First-principles data

Within r2SCAN+SOC, monoclinic Pt2Ta3ZrGe4 in #8 is found to have a density of electronic states g(E) within roughly 0.2 eV on either side of the Fermi level of 0.355 states/eV per atom.
tetragonal Co2Sr2GeSi in #99 was studied in r2SCAN, where its density of electronic states g(E) within roughly 0.2 eV on either side of the Fermi level equals 0.529 states/eV per atom.